Computed values

Within r²SCAN, orthorhombic LiAu₂As (Cmme) is found to have a V/N of 22.4 Å³/atom.